monoclinic Zn4SnTe4Se (space group Cm) | r2SCAN meta-GGA | average electron effective mass: 0.72 m_e
orthorhombic MgHg2Pb2Te5 (space group Imm2) | r2SCAN meta-GGA (remark: doubtful) | average electron effective mass: 0.45 m_e
β-cesium lead bromide, uniaxial [001] strain of -3% | TASK | average electron effective mass: 0.32 m_e
monoclinic ordered AlSe0.5S0.5 (space group Cm) | rev-vdW-DF2 (remark: doubtful) | average electron effective mass: 0.72 m_e